DFT results

## Zr-Ni compound ZrNi5 in P6/mmm
DFT (r2SCAN) results
σ_abs/V for a small spherical nanoparticle in water at λ = 400–700 nm: 15 μm²/μm³
σ_abs/V for a small spherical nanoparticle in water at λ = 700–1350 nm: 3.2 μm²/μm³

## Y-Ir-Zn compound YIrZn in Pnma
DFT (r2SCAN) results
Y-4d N(E_F) per eV per Y atom: 0.56
Ir-5d N(E_F) per eV per Ir atom: 0.32
Zn-3d N(E_F) per eV per Zn atom: 0.010